{"formula": "low-density a-InGaZnO4 model with ρ = 5.24 g·cm⁻³", "case": "metal with a share of the trapped electrons at interstitial H (charge -1; with two electrons trapped on metals)", "xc": "LAK on r2SCAN geometries", "remark": "such values missed their lab check; a learned potential made the glass; most sites include a lasting rearrangement of the glass; most sites are probably less stable than at charge +1", "magnitude of the ⁷¹Ga quadrupole coupling constant C_Q, averaged over 10 sites where the metal is Ga [MHz]": 22.8, "smallest magnitude of the ⁷¹Ga quadrupole coupling constant C_Q over 10 sites where the metal is Ga [MHz]": 12.5, "maximum magnitude of C_Q(⁷¹Ga) over 10 such Ga sites [MHz]": 35.7, "1σ spread in the absolute ⁷¹Ga quadrupole coupling constant C_Q across 10 sites where the atom is Ga [MHz]": 8.7}